Computed values

[hybrid DFT (HSE06)] PrCrO4 in I41/amd: ε_inf = 3.91, index of refraction (n) = 1.98, linear birefringence = 0.186, sub-gap reflectivity R = 0.108, electronic polarizability αe = 10.3 Å³ per formula unit
[hybrid DFT (HSE06)] Ca3PN in Pnma: ε_inf = 6.39, index of refraction (n) = 2.53, linear birefringence = 0.029, sub-gap reflectivity R = 0.187, electronic polarizability αe = 16.0 Å³ per formula unit
[r2SCAN and r2SCAN+rVV10] anticotunnite caesium sulphide: ε_inf = 3.76, ε_ionic = 5.49, index of refraction (n) = 1.94, linear birefringence = 0.030, sub-gap reflectivity R = 0.102, electronic polarizability αe = 13.4 Å³ per formula unit
[r2SCAN and r2SCAN+rVV10] rock salt caesium bromide in Fm-3m: ε_inf = 2.50, ε_ionic = 2.36, index of refraction (n) = 1.58, linear birefringence = 0.000, sub-gap reflectivity R = 0.051, electronic polarizability αe = 7.49 Å³ per formula unit [observed: CsBr (Pm-3m): electronic permittivity 2.78, refractive index 1.67 (at 3000 nm)]